Simulation summary

DFT (r2SCAN) run on Ir6HfSc5 [Immm] finished: interband contribution to ε_2 at 3 eV = 7.6, interband contribution to ε_2 at 5 eV = 19
DFT (r2SCAN) run on Au4Cs5I [P4/mmm] finished: mean Bader charge on cesium atoms = 0.78 e, mean Bader charge on gold atoms = -0.78 e, mean Bader charge on iodine atoms = -0.80 e